Simulation summary

Q: What does LAK on r²SCAN geometries give for an O atom (neighbours Ga at 1.86 Å (which has 4 O), In at 2.06 Å (6 O), In at 2.17 Å (6 O); 3.73 Å from the defect) at an O vacancy with one H 4.1 Å away (charge -1; as H on metal; the missing O was bonded to 3 In and 1 Ga; the metals nearest to the vacant site are In at 1.6 Å, In at 1.7 Å, In at 2.5 Å, In at 3.3 Å and In at 3.4 Å) in non-crystalline In–Ga–Zn oxide with [In]:[Ga]:[Zn] = 4:1:1 (remark: such values missed their lab check; a learned potential made the glass; it may ionize in a larger cell; metals trap two of the electrons, and in HSE06 such forms are almost never as stable as charge +1)?
A: The electric quadrupole coupling constant C_Q of the O-17 nucleus is 4.15 MHz and the ηQ is 0.30.

Q: What does LAK on r²SCAN geometries give for an O atom (bonded to 3 In and 1 Zn at 2.07 to 2.18 Å) in amorphous In-Zn oxide (In:Zn = 2:1) (defect-free, quenched sample 3) (remark: such values missed their lab check; a learned potential made the glass)?
A: The electric quadrupole coupling constant C_Q of the O-17 nucleus is 2.66 MHz.

Task: estimate the LAK on r²SCAN geometries result for an O atom (neighbours Zn at 1.95 Å (which has 4 O), Zn at 2.04 Å (4 O), In at 2.13 Å (5 O), In at 2.39 Å (3 O); 3.52 Å from the defect) at an O vacancy holding one H (charge -1; as H on metal; the missing O was bonded to 2 In and 2 Zn; nearest metals Zn at 1.9 Å, In at 2.1 Å, Zn at 2.4 Å, In at 2.5 Å and Zn at 2.9 Å) in a-InZnO (In:Zn = 1:2) (remark: such values missed their lab check; a learned potential made the glass; it may ionize in a larger cell; metals trap two of the electrons, and in HSE06 such forms are almost never as stable as charge +1; includes a lasting rearrangement of the glass).
Answer: electric quadrupole coupling constant C_Q of the O-17 nucleus -2.89 MHz and ηQ 0.36

Q: What does r²SCAN with semicore states give for an O atom (bonded to 2 Ga and 1 Zn at 1.82 to 1.98 Å) (the lower in coupling of 2 such) in amorphous Ga-Zn oxide (Ga:Zn = 2:1) (defect-free, quenched sample 3) (remark: such values missed their lab check; a learned potential made the glass; the sign means little, as η is near 1)?
A: The electric quadrupole coupling constant C_Q of the O-17 nucleus is -4.19 MHz.

Q: What does HSE06 on r²SCAN geometries give for an O atom (bonded to 2 Ga and 1 Zn; 3.81 Å from the defect) at interstitial H (charge -1; as a hydroxyl; nearest metals Zn at 2.4 Å, Zn at 2.5 Å, Ga at 2.6 Å, Ga at 2.7 Å and Zn at 2.7 Å) in a-GaZnO (Ga:Zn = 1:1) (remark: such values missed their lab check; a learned potential made the glass; metals trap two of the electrons; includes a lasting rearrangement of the glass)?
A: The electric quadrupole coupling constant C_Q of the O-17 nucleus is 5.56 MHz.

Q: What does LAK on r²SCAN geometries give for an O atom (bonded to 2 In and 2 Ga; 2.36 Å from the defect) at interstitial H (charge -1; as a hydroxyl; nearest metals Zn at 2.3 Å, Zn at 2.4 Å, Ga at 2.7 Å, Zn at 2.9 Å and Ga at 3.0 Å) in non-crystalline In–Ga–Zn oxide with [In]:[Ga]:[Zn] = 2:1:3 (remark: such values missed their lab check; a learned potential made the glass; it may ionize in a larger cell; metals trap two of the electrons, and in HSE06 such forms are almost never as stable as charge +1)?
A: The electric quadrupole coupling constant C_Q of the O-17 nucleus is -3.46 MHz.

Task: estimate the LAK on r²SCAN geometries result for an O atom (bonded to 3 Ga at 1.80 to 2.00 Å) in amorphous In-Ga oxide (In:Ga = 1:5) (defect-free, quenched sample 7) (remark: such values missed their lab check; a learned potential made the glass).
Answer: electric quadrupole coupling constant C_Q of the O-17 nucleus 4.92 MHz

Q: What does r²SCAN give for an O atom (bonded to 2 In and 2 Ga; 3.90 Å from the defect) at an O vacancy holding two H (charge +2; as one H on metal and a hydroxyl; the missing O was bonded to 2 In and 1 Zn; nearest metals In at 1.8 Å, Zn at 2.5 Å, Zn at 2.7 Å, In at 2.8 Å and Zn at 3.2 Å) in non-crystalline In–Ga–Zn oxide with [In]:[Ga]:[Zn] = 2:1:2 (remark: such values missed their lab check; a learned potential made the glass; the structure isn't a minimum in HSE06; includes a lasting rearrangement of the glass; the sign means little, as η is near 1)?
A: The electric quadrupole coupling constant C_Q of the O-17 nucleus is 1.46 MHz and the ηQ is 0.94.

Q: What does LAK on r²SCAN geometries give for an O atom (bonded to 1 In and 3 Zn; 2.81 Å from the defect) at an O vacancy with one H 3.0 Å away (charge -1; as H on metal; the missing O was bonded to 1 In and 3 Zn; the metals nearest to the vacant site are Zn at 1.4 Å, Zn at 1.5 Å, In at 2.1 Å, Zn at 2.5 Å and Zn at 3.2 Å) in amorphous In-Zn oxide (In:Zn = 1:3) (remark: such values missed their lab check; a learned potential made the glass; it may ionize in a larger cell; metals trap two of the electrons, and in HSE06 such forms are almost never as stable as charge +1)?
A: The electric quadrupole coupling constant C_Q of the O-17 nucleus is -3.28 MHz.

Q: What does LAK on r²SCAN geometries give for an O atom (bonded to 3 Ga; 3.38 Å from the defect) at interstitial H (charge -1; as H on metal; nearest metals Ga at 1.6 Å, Ga at 1.9 Å, Ga at 2.9 Å, Ga at 3.0 Å and Ga at 3.4 Å) in amorphous form of Ga2O3 (remark: such values missed their lab check; a learned potential made the glass; usually not the lowest form at this charge; includes a lasting rearrangement of the glass)?
A: The electric quadrupole coupling constant C_Q of the O-17 nucleus is 5.87 MHz.

Task: estimate the HSE06 on r²SCAN geometries result for an O atom (bonded to 2 In and 1 Ga; 3.93 Å from the defect) at an O vacancy (charge +2; the missing O was bonded to 2 In and 1 Ga; nearest metals Ga at 2.1 Å, In at 2.3 Å, In at 2.4 Å, In at 3.4 Å and In at 3.6 Å) in a-InGaO (In:Ga = 2:1) (remark: such values missed their lab check; a learned potential made the glass).
Answer: electric quadrupole coupling constant C_Q of the O-17 nucleus 3.87 MHz

Q: What does r²SCAN give for an O atom (bonded to 2 Ga and 1 Zn; 2.84 Å from the defect) at interstitial H (charge -1; as H on metal; nearest metals Ga at 1.7 Å, Zn at 1.9 Å, Ga at 2.5 Å, Ga at 2.6 Å and Ga at 3.2 Å) in non-crystalline In–Ga–Zn oxide with [In]:[Ga]:[Zn] = 1:4:1 (remark: such values missed their lab check; a learned potential made the glass; usually not the lowest form at this charge)?
A: The electric quadrupole coupling constant C_Q of the O-17 nucleus is 5.43 MHz and the ηQ is 0.89.

Task: estimate the LAK on r²SCAN geometries result for an O atom (bonded to 1 In and 2 Ga; 2.90 Å from the defect) (the higher in coupling of 2 such) at an O vacancy holding two H (charge 0; as two H on metals; the missing O was bonded to 2 In and 1 Ga; nearest metals Ga at 1.9 Å, Ga at 2.7 Å, In at 2.9 Å, Ga at 3.2 Å and In at 3.3 Å) in amorphous In-Ga oxide (In:Ga = 1:2) (remark: such values missed their lab check; a learned potential made the glass).
Answer: electric quadrupole coupling constant C_Q of the O-17 nucleus 4.80 MHz

Q: What does HSE06 on r²SCAN geometries give for an O atom (bonded to 2 In and 1 Ga; 3.19 Å from the defect) at an O vacancy with one H 2.3 Å away (charge -1; as H on metal; the missing O was bonded to 2 In and 2 Zn; the metals nearest to the vacant site are Zn at 1.6 Å, In at 1.8 Å, Zn at 1.9 Å, In at 2.3 Å and Ga at 3.4 Å) in amorphous phase of InGaZnO4 (270 K/ps quench) (remark: such values missed their lab check; a learned potential made the glass; it may ionize in a larger cell; metals trap two of the electrons, and in HSE06 such forms are almost never as stable as charge +1)?
A: The electric quadrupole coupling constant C_Q of the O-17 nucleus is 4.75 MHz.

Task: estimate the LAK on r²SCAN geometries result for an O atom (bonded to 2 In and 1 Ga; to 2 In and 2 Ga without the defect; 2.13 Å from the defect) at an O vacancy holding one H (charge +1; as H on metal; the missing O was bonded to 1 In, 1 Ga and 2 Zn; nearest metals Zn at 1.9 Å, Zn at 2.0 Å, Ga at 2.1 Å, In at 2.4 Å and In at 3.3 Å) in non-crystalline In–Ga–Zn oxide with [In]:[Ga]:[Zn] = 2:3:1 (remark: such values missed their lab check; a learned potential made the glass; the sign means little, as η is near 1).
Answer: electric quadrupole coupling constant C_Q of the O-17 nucleus -3.64 MHz

Task: estimate the LAK on r²SCAN geometries result for an O atom (bonded to 1 Ga and 3 Zn; 2.58 Å from the defect) at an O vacancy holding two H (charge 0; as two H on metals; the missing O was bonded to 4 Zn; nearest metals Zn at 2.0 Å, Zn at 2.1 Å, Zn at 2.4 Å, Zn at 2.8 Å and Zn at 2.9 Å) in a-GaZnO (Ga:Zn = 1:5) (remark: such values missed their lab check; a learned potential made the glass; includes a lasting rearrangement of the glass).
Answer: electric quadrupole coupling constant C_Q of the O-17 nucleus 2.70 MHz